Calculated properties

compound & symmetry & case & method & remark & result \\
\hline
SrScHfPt₂ & - & (100) surface slab, about 9 Å thick & r2SCAN-L & - & electronic DOS in a window of about ±0.2 eV centered on the Fermi energy 1.111 states/eV per atom \\
Y₂Sb & - & (001) surface slab, about 8 Å thick, with Lu for the outermost Y & DFT-LDA & - & electronic DOS in a window of about ±0.2 eV centered on the Fermi energy 0.820 states/eV per atom \\
WGe₂ (tungsten digermanide) & - & (101) surface slab, about 12 Å thick, with Si for the outermost Ge & DFT (PBEsol) & - & electronic DOS in a window of about ±0.2 eV centered on the Fermi energy 0.427 states/eV per atom \\
TlNi₃O₆(010) slab & #12 & 4.2 Å film & hybrid DFT (HSE06) & - & electronic DOS in a window of about ±0.2 eV centered on the Fermi energy 0.380 states/eV per atom \\
Ti₅Ru₄Zn & #123 & - & HISS & - & electronic DOS in a window of about ±0.2 eV centered on the Fermi energy 0.163 states/eV per atom \\
PtNi₂Sn₄(0001) slab & #166 & 8.9 Å film & DFT (PBEsol) & - & electronic DOS in a window of about ±0.2 eV centered on the Fermi energy 0.524 states/eV per atom \\
YNi₂B₂C (yttrium nickel borocarbide) & #139 & (100) facet, 5.3 Å film & DFT-LDA & - & electronic DOS in a window of about ±0.2 eV centered on the Fermi energy 0.515 states/eV per atom \\
Au₆AgIn₃(010) slab & #11 & 4.6 Å film & TM & - & electronic DOS in a window of about ±0.2 eV centered on the Fermi energy 0.344 states/eV per atom \\
MgScHf & P4/nmm & - & DFT (PBEsol) & - & electronic DOS in a window of about ±0.2 eV centered on the Fermi energy 0.868 states/eV per atom; shear modulus (VRH average) 38.03 GPa; VRH Young's modulus 94.89 GPa; elastic tensor component C11 125.5 GPa; elastic tensor component C12 21.86 GPa; elastic tensor component C13 45.60 GPa \\
CaC₁₂ & #191 & two-dimensional (2D) nanosheet, 3 layers & DFT (r2SCAN) & - & electronic DOS in a window of about ±0.2 eV centered on the Fermi energy 0.183 states/eV per atom \\
Sr₂Au₃Ga₆(101̄0) slab & #189 & 20.3 Å film & HISS & - & electronic DOS in a window of about ±0.2 eV centered on the Fermi energy 0.314 states/eV per atom \\
Ti8In & I4/mmm & (100) surface, 17.7 Å film & hybrid DFT (HSE06) & - & electronic DOS in a window of about ±0.2 eV centered on the Fermi energy 0.817 states/eV per atom \\
WMo₂CrN₄(112̄0) slab & #187 & 4.2 Å film & DFT (r2SCAN) & - & electronic DOS in a window of about ±0.2 eV centered on the Fermi energy 0.452 states/eV per atom \\
Ti4Ru & R-3m & (10-10) surface, 8.9 Å film & r2SCAN+D3(BJ) & - & electronic DOS in a window of about ±0.2 eV centered on the Fermi energy 1.077 states/eV per atom \\
TaNb3Ru4 & P4/mmm & (110) surface, 6.4 Å film & HSE12s & - & electronic DOS in a window of about ±0.2 eV centered on the Fermi energy 0.526 states/eV per atom \\
Zr₄C₂TeSe(112̄0) slab & #187 & 8.7 Å film & r2SCAN+SOC & - & electronic DOS in a window of about ±0.2 eV centered on the Fermi energy 0.548 states/eV per atom \\
LaRu₂P₂(101) slab & #139 & 3.8 Å film & DFT (PBEsol) & - & electronic DOS in a window of about ±0.2 eV centered on the Fermi energy 1.035 states/eV per atom \\
WPt8 & I4/mmm & (001) surface, 3.9 Å film & hybrid DFT (HSE06) & - & electronic DOS in a window of about ±0.2 eV centered on the Fermi energy 0.637 states/eV per atom \\
Au₂Al(110) slab & #225 & 12.7 Å film & DFT (r2SCAN) & doubtful & electronic DOS in a window of about ±0.2 eV centered on the Fermi energy 0.407 states/eV per atom \\
MgHf₄Zn & #123 & - & vdW-DF-cx & - & electronic DOS in a window of about ±0.2 eV centered on the Fermi energy 0.751 states/eV per atom \\
TiWN₂ & #156 & - & optB88-vdW & - & electronic DOS in a window of about ±0.2 eV centered on the Fermi energy 0.623 states/eV per atom \\
CaLaZn(110) slab & #107 & 12.7 Å film & DFT (r2SCAN) & - & electronic DOS in a window of about ±0.2 eV centered on the Fermi energy 0.953 states/eV per atom \\
Ag₂CuZn₃(010) slab & #65 & 12.6 Å film & hybrid DFT (HSE06) & - & electronic DOS in a window of about ±0.2 eV centered on the Fermi energy 0.228 states/eV per atom \\
AgCuIn₂Bi₂(110) slab & #22 & 9.7 Å film & DFT-LDA & - & electronic DOS in a window of about ±0.2 eV centered on the Fermi energy 0.450 states/eV per atom \\